DFT results

| compound | symmetry | system | functional | remark | theoretical energy gap [eV] | expt. |
|---|---|---|---|---|---|---|
| YNi₄Si₆ | I4̄2m | - | DFT-HSE06 | - | 0.00 | - |
| AgIn2AsSe2 | I-4m2 | - | WC | - | 0.00 | - |
| Ir₂CoPdSi₂ | P3m1 | -1% biaxial strain in the (0001) plane | HSEsol | - | 0.00 | - |
| Ge₄Sb₂S₇ | R3̄m | -3% uniaxial strain along [1-100] | DFT-HSE06 | - | 0.39 | - |
| LiNbO3-type ZnSnO₃ | - | +3.6% uniaxial strain along [1-100], other dimensions held | DFT-HSE06 | - | 2.82 | unstrained ZnSnO3 (R3c): band gap 3.4 eV |
| Cr4AgHgSe8 | F-43m | spins up-up-down-down | HISS | - | 0.00 | - |
| tetragonal CaTiO₃ perovskite | - | +0.75% uniaxial strain along [110] | AM05 | - | 2.25 | unstrained CaTiO3 (Pnma): band gap 3.62 eV |
| VMo₂ | I4/mmm | - | DFT (LDA) | - | 0.00 | - |
| Sr₆SnO₈ | Fm3̄m | - | DFT-PBEsol | - | 2.41 | - |
| SiSe₂ | P2₁/c | -2% uniaxial strain along [010] | PBE0-1/3 | - | 4.48 | unstrained SiSe2 (phase not stated): band gap 2.4 eV |
| Al₄B₂As₅Sb | P3m1 | - | DFT-r2SCAN | - | 0.00 | - |
| La₂ZnIrO₆ | P2₁/c | at 2.5 GPa | DFT-r2SCAN | doubtful: the gap is so narrow that the bands may be crossed or inverted | 0.10 | - |
| Ag₂CoSnS₄ | I4̄2m | - | DFT-HSE06 | - | 1.35 | - |
| VIr₂ | Cmcm | - | DFT-HSE06 | - | 0.00 | - |
| Np₃Tl | Pm3̄m | - | HISS | - | 0.00 | - |
| MoMn2Al5 | I4/mmm | -4.5% uniaxial strain along [100], other dimensions held | HSEsol | - | 0.00 | - |
| Pb₂ZnGe₂O₇ | P4̄2₁m | - | DD-RSH-CAM | - | 4.56 | - |
| In₇GaSe₄S₄ | P3m1 | +3% biaxial strain in the (0001) plane, other dimensions held | evGW0@r²SCAN | - | 1.13 | - |
| AuBiO2 | P63/mmc | - | DFT-r2SCAN | - | 0.71 | - |
| WMoSSe₃ | P2₁/m | at 0.5 GPa | vdW-DF-cx | - | 0.82 | - |
| HfPtS3Te | P3m1 | +4.5% uniaxial strain along [0001] | HSE12s | - | 0.86 | - |
| Sc₅P₄S | I4/mmm | at 9 GPa | DFT-HSE06 | - | 0.00 | - |
| Ca₃AsClBr₂ | P4/mmm | - | WC | - | 1.60 | - |
| Ta2IrAl3 | P63/mmc | at 4 GPa | DFT-HSE06 | - | 0.00 | - |